We ran hybrid DFT (HSE06) on potassium yttrium iridium oxide (K3YIr2O9) (space group #194) and found that its calculated band gap is 2.01 eV.
We ran hybrid DFT (HSE06) on C10H10Cl4OTi2 (space group P21/c) and found that its calculated band gap is 3.39 eV.
We ran hybrid DFT (HSE06) on Ba4NiTc2O12 (space group R-3m) and found that its calculated band gap is 2.34 eV.
When rhenium technetium nitride (ReTc2N) (space group #187) is calculated with DFT (r2SCAN), the calculated band gap is 0.00 eV.
When Sr2NiCoO6 (space group I4/mmm) is calculated with hybrid DFT (HSE06), the calculated band gap is 0.00 eV.
When Cu4Zn5Al intermetallic (space group #12) is calculated with DFT (r2SCAN), the calculated band gap is 0.00 eV.
We ran r2SCAN+rVV10 on KCu2TeCl8 (space group P-1) and found that its calculated band gap is 0.30 eV.
When sodium strontium technetium hydride (NaSr2TcH6) (space group #225) is calculated with hybrid DFT (HSE06), the calculated band gap is 2.76 eV.
We ran r2SCAN+rVV10 on C3H4N4O (space group #14) and found that its calculated band gap is 4.20 eV.
When C8H8F6N2O4S2 (space group #9) is calculated with hybrid DFT (HSE06), the calculated band gap is 5.80 eV.
We ran hybrid DFT (HSE06) on cesium uranium vanadium bromide (CsUVBr6) (space group #149) and found that its calculated band gap is 3.06 eV.
We ran hybrid DFT (HSE06) on Mo3Te4Se2 (space group #187) and found that its calculated band gap is 0.64 eV.